First-principles data

[rev-vdW-DF2] Sc₂AuGaTe₅ (space group No. 156): N(E) within ~0.4 eV of EF = 0.420 states/eV per atom